Q: What does r2SCAN meta-GGA give for MgZnCo4S8 (F-43m) (remark: signs depend on the cell's orientation)?
A: The ionic Pockels coefficient r41 is -0.17 pm/V.